Simulation summary

Crystal	Symmetry	Theory	Lowest optical phonon frequency at Γ (imaginary shown as negative) [cm-1]
Bi4S3OCl4	P3m1	r2SCAN+rVV10	32.78